Simulation summary

With learned potential, on a structure that it relaxed and DFT didn't, we obtain for the (001) surface of Ta4WRu in Cmmm a MLIP adsorption energy of H (MLIP-relaxed structure, no DFT relaxation) of -0.93 eV, a MLIP adsorption energy of O (MLIP-relaxed structure, no DFT relaxation) of -2.22 eV and an adsorption energy of H relative to that of O from a machine-learned potential, on a structure relaxed with that potential rather than DFT of 1.29 eV.

With HSE06 with spin-orbit coupling, we obtain for PbGeTeSe in #8 a CB-edge spin splitting Δ$_c$ from HSE06 of 788 meV, a bandgap calculated using HSE06 with SOC of 0.31 eV, a fraction of the valence-band-edge spin texture along a single axis (HSE06) of 74 %, a VBM spin splitting (HSE06) of 101 meV, a linear spin-splitting coefficient at the valence band maximum (HSE06) of 1.92 eV Å and a difference between the minimum direct gap and the fundamental gap (HSE06+SOC) of 0.50 eV.

Calculations on Be$_2$B$_3$C$_2$N$_7$ in #1 with DFT-HSE06 yield a theoretical band gap of 3.4 eV.

Calculations on Pt$_4$Mn$_6$NiMg$_4$Sr$_5$O$_{30}$ in #12 with DFT-r2SCAN yield a crystal density of 5.48 g/cc, an energy relative to competing phases of 23 meV per atom and a cohesive energy E$_c$ of 5.04 eV/atom.

Calculations on chalcopyrite BeSiAs$_2$ with DFT-HSE06 yield a magnetization M of 0.0 μ_B/atom.

With DFT-r2SCAN, we obtain for GaCu$_{32}$Li$_{16}$Ge$_3$Si$_{12}$ in #229 a crystal density of 6.10 g/cc, an energy relative to competing phases of 27 meV per atom, a cohesive energy E$_c$ of 3.65 eV/atom and a D(E$_F$) of 0.24 per eV per atom.

Calculations on Zr3Cu2AlN in Fd-3m with DFT-PBEsol yield a formation energy per atom of -0.9 eV/atom.

Calculations on Al$_4$Os$_8$Ge$_3$Si$_6$ in #15 with DFT-r2SCAN yield a G-modulus of 117 GPa and a Young's modulus E of 298 GPa.

With HSE06+D3, we obtain for PtS$_2$ in #164 a theoretical minimum direct band gap of 1.42 eV, a theoretical band gap including spin-orbit coupling of 0.78 eV, a crystal density of 8.42 g/cc and an energy relative to competing phases of -47 meV per atom. Experimentally, it has a band gap of 0.95 eV and a density of 7.85 g/cm³ (300 K).

Calculations on AuBe$_4$Cu$_9$Si$_4$B$_2$S$_{20}$ in #1 with DFT-r2SCAN yield a formation energy per atom of -0.6 eV/atom.

With DFT-r2SCAN, we obtain for the (10-10) surface of CrSi2-type WAl2 in P6222 an E$_{surf}$ of 1.6 J/m2.

Calculations on La$_2$K$_3$AsS$_2$ in #166 (spin-orbit: if heavy) with isotropic Eliashberg theory in r2SCAN yield a r2SCAN superconducting transition temperature from isotropic Eliashberg theory including any spin-orbit correction of 0.0 K.